{"formula": "zinc-blende indium monophosphide", "sg": "F-43m", "case": "defect pair of an In-site vacancy and H in an interstitial position, Q = -1, S = 1/2, point group ~Cs", "xc": "r²SCAN on HSE06 geometries", "net spin on all the H atoms [electrons]": 0.01, "net spin on all the In atoms [electrons]": 0.03, "net spin on all the P atoms [electrons]": 0.96}
{"formula": "hexagonal lanthanum sesquioxide", "sg": "P-3m1", "case": "defect pair of an O-site vacancy and H in an interstitial position, charge -3, spin 1, on the O site with 4 La at a mean 2.39 Å, about C3v symmetry", "xc": "DD-PBE0 on HSE06 geometries", "remark": "not fully relaxed", "net spin on all the H atoms [electrons]": 0.04, "net spin on all the La atoms [electrons]": 1.13, "net spin on all the O atoms [electrons]": 0.83}
{"formula": "HfSiO4", "sg": "I41/amd", "case": "La on Hf's site next to interstitial H, charge +2, spin 1, about C1 symmetry", "xc": "DD-PBE0 on HSE06 geometries", "remark": "the defect's images may have set the spin's place", "net spin on all the H atoms [electrons]": 0.00, "net spin on all the Hf atoms [electrons]": -0.04, "net spin on all the La atoms [electrons]": 0.01, "net spin on all the O atoms [electrons]": 2.06, "net spin on all the Si atoms [electrons]": -0.02}
{"formula": "MgO", "sg": "Fm-3m", "case": "Ti on Mg's site next to interstitial H, charge 0, spin 1/2, about Cs symmetry", "xc": "PBEsol on HSE06 geometries", "net spin on all the H atoms [electrons]": 0.02, "net spin on all the Mg atoms [electrons]": 0.03, "net spin on all the O atoms [electrons]": 0.11, "net spin on all the Ti atoms [electrons]": 0.84}
{"formula": "monoclinic hafnium(IV) oxide", "sg": "P21/c", "case": "defect pair of Zr substituting for Hf and H in an interstitial position, charge state 0, total spin 1/2, approximate point group C1", "xc": "r²SCAN on HSE06 geometries", "remark": "this charge is never the stable one", "net spin on all the H atoms [electrons]": 0.01, "net spin on all the Hf atoms [electrons]": 0.24, "net spin on all the O atoms [electrons]": 0.31, "net spin on all the Zr atoms [electrons]": 0.43}